DFT results

monoclinic AuNi3Sn4 intermetallic in P2/m was studied in RPBE, where its electronic density of states near the Fermi level (within about 0.2 eV) equals 0.552 states/eV per atom.
Within SevenNet-l3i5+D3(BJ) (machine-learned potential), HfSnS4 in P2/m (+3% biaxial strain in the (100) plane) is found to have a volume of 22.8 Å^3/atom.